First-principles data

an isolated pair of neutral Sc and Cs atoms, lowest electronic state found, head-on collision, by centre-of-mass energy / scalar-relativistic Hartree-Fock (remark: not checked against measurements) / distance of closest approach r0 at E = 3000 eV: 0.4272 Å